At the PET-OMat-S+D3(BJ) (machine-learned potential) level, the neutral point defect V_Cu in CuAlTi2O6 (#146) (40-atom cell, from the pure elements) shows an energy of formation of -0.31 eV.

According to LDA, the neutral point defect V_Li in ilmenite-type LiAsO3 (#148) (40-atom cell) has a computed width of the largest electronic gap close to EF of 3.785 eV and a computed HOMO-LUMO energy gap ΔEHL of 0.000 eV.

At the PBE level, Ba2PbO4 (#55) shows a heat of formation of -1.97 eV/atom.

According to WC, the (110) surface of AgPb (#221) (7.8 Å film) (remark: doubtful: it includes the strain energy of another functional's geometry) has a surface energy per unit area of 0.57 J m-2.

According to PBE, a (001) film of GeO2 (about 11 Å thick, with S for the outermost O) has an electron affinity χ of 5.40 eV.

According to LDA, CaMg3F8 (#221) (remark: doubtful: the cell and its end members may not have kept one structure) has an energy of mixing ΔE_mix (reference states: CaF2 and MgF2, both in space group Fm-3m) of 33.12 meV per atom.

At the PBEsol level, Al3InP3As (#38) shows a heat of formation of -0.43 eV/atom.

At the LDA level, a two-dimensional crystal of YCl (#166) (1 layer) shows a workfunction of 4.92 eV.

According to PBEsol, the neutral point defect V_Zr in ZrW2 (#227) (24-atom cell, W-rich) has an energy of formation of 6.10 eV.

At the PBE level, Cd4SnSiO8 (#216) shows a lattice parameter a of 9.057 Å.

At the MACE-MPA-0 (machine-learned potential) level, Zr5TiV2C4N4 (#10) shows an average volume per atom of 11.3 Å³ per atom.

At the PBEsol level, InGa3P2Sb2 (Fmm2) shows a computed VBM–CBM gap of 0.00 eV.